Computed values

Task: estimate the PBEsol result for CoNiAl2 [P3m1].
Answer: volume per atom 12.6 Å³/atom

Task: estimate the r2SCAN+rVV10 result for InGaN2 [P3m1, No. 156].
Answer: volume per atom 13.4 Å³/atom

Q: What does PBE+D3(BJ) give for SnSSe [P-3m1] (remark: doubtful)?
A: The average ε∞ is 10.31.

Task: estimate the r²SCAN result for In2AlSb3 [P3m1, No. 156].
Answer: volume per atom 33.2 Å³/atom

Task: estimate the PBE result for Al5P2As3 [R3m, No. 160].
Answer: unit-cell edge length a 3.988 angstrom, cell parameter along the c axis 48.85 angstrom, theoretical density 3.122 g/cm^3, mean nearest-neighbor separation 2.422 angstrom, shortest As–neighbor distance in the first coordination shell 2.457 angstrom and d_max from As to its first coordination shell 2.479 angstrom

Q: What does PBEsol give for WMoGe2Si2 [C2/m, No. 12] (+1.5% (010) biaxial strain, out-of-plane dimension fixed)?
A: The density of electronic states g(E) within roughly 0.2 eV on either side of the Fermi level is 0.172 states/eV per atom, the strain-induced change in total energy is 9.734 meV atom⁻¹ and the average in-plane normal stress (+ tensile, − compressive) is 7.149 GPa.

Q: What does MACE-MPA-0 (machine-learned potential) give for Hf8O13 [R-3, No. 148]?
A: The volume per atom is 14.3 Å³/atom.

Q: What does PBEsol give for CuAu-type InGaAs2 (biaxially strained by +0.75% in the (001) plane)?
A: The volume per atom is 25.6 Å³/atom.

Task: estimate the LDA result for a sheet of ZrS2 (uniaxially strained by -0.75% along a shortest lattice vector).
Answer: calculated min. direct gap 1.495 eV

Q: What does PBE give for Ge2STe [P4/mmm]?
A: The volume per atom is 23.9 Å³/atom.

Q: What does PBE+D3(BJ) give for Hf2SSeTe2 [Cm] (-2% biaxial strain in the (100) plane)?
A: The density of electronic states g(E) within roughly 0.4 eV on either side of the Fermi level is 0.240 states/eV per atom, the strain-induced change in total energy is 7.135 meV atom⁻¹ and the average in-plane normal stress (+ tensile, − compressive) is -2.183 GPa.

Task: estimate the r2SCAN+rVV10 result for HfTi2MoO8 [Imm2, No. 44] (remark: doubtful: it includes the strain energy of another functional's geometry).
Answer: formation energy from the elements -3.19 eV atom⁻¹

Task: estimate the LDA result for InGa3S4 [P3m1, No. 156].
Answer: volume per atom 21.5 Å³/atom

Task: estimate the PBEsol result for Ti2C [Fd-3m] (-0.8% biaxial strain in the (110) plane).
Answer: theoretical density 4.635 g/cm^3, mean nearest-neighbor separation 2.080 angstrom, shortest C–neighbor distance in the first coordination shell 2.079 angstrom, d_max from C to its first coordination shell 2.087 angstrom and strain perpendicular to the (110) plane 0.473 %

Q: What does SevenNet-0 (machine-learned potential) give for CdZn11 [Pmm2, No. 25] (biaxially strained by +0.5% in the (100) plane)?
A: The volume per atom is 15.9 Å³/atom.

Q: What does PBE give for Ag2O3 [Fdd2] (+2.4% uniaxial strain along [001])?
A: The direction-averaged hole mass mh (harmonic mean) is 3.500 mₑ, the strain-induced change in total energy is 0.480 meV atom⁻¹ and the uniaxial stress (tension positive) is 0.675 GPa.